First-principles data

CdZn7Se2Te6 in Pmm2, v_Zn^{0} defect (site 2 of 5), 32-atom host supercell | HSE | calculated largest spacing between adjacent energy levels near the Fermi level 1.784 eV | calculated HOMO-LUMO energy gap ΔE_HL 0.000 eV
NiAs-type AlAs in P63/mmc | DFT-LDA | electronic DOS in a window of about ±0.4 eV centered on the Fermi energy 0.236 states/eV per atom
KSnFI2 in P2_1/m, Te_I defect (5-fold site), 1-in-12 replacement | DFT-LDA | calculated largest spacing between adjacent energy levels near the Fermi level 2.081 eV | calculated HOMO-LUMO energy gap ΔE_HL 0.000 eV
strontium hafnate in R-3c, vanadium atom occupying a Hf lattice site, 1-in-6 replacement | HSE (remark: doubtful) | calculated largest spacing between adjacent energy levels near the Fermi level 2.641 eV [lab value: undoped SrHfO3 (cubic perovskite, Pm-3m): band gap = 6.1 eV]
RuCoNi2 in R-3m, (11-20) surface, d_slab = 3.8 Å | r²SCAN | magnetic moment per atom 1.25 μB/atom
TiNb2Ge6 in C222, neutral Nb vacancy, 36-atom cell, from the pure elements | OFR2 (remark: doubtful: it includes the strain energy of another functional's geometry) | formation energy E_f 3.11 eV
Mg2SSe in I-42d | HSE | average volume per atom 24.5 Å3/atom
RbNaHg2Br6 in R-3 | MACE-MPA-0 (machine-learned potential) | formation enthalpy -1.09 eV/atom
V4Fe5Al in P4/mmm, (110) surface, d_slab = 8.0 Å | GGA-PBEsol | electronic DOS in a window of about ±0.2 eV centered on the Fermi energy 0.714 states/eV per atom | max. atomic spin moment m_s 0.000 μB
Y4In2O in I4/mmm | GGA-PBEsol | electronic DOS in a window of about ±0.4 eV centered on the Fermi energy 0.596 states/eV per atom
Hf2Ti2Se5Te3 in Pm | optPBE-vdW | electronic DOS in a window of about ±0.4 eV centered on the Fermi energy 0.382 states/eV per atom
Bi2SO6 in C2/c, H substituting for O (site 1 of 3), 2.78% H | DFT-LDA | M_tot per cell 1 μB | max. atomic spin moment m_s 0.463 μB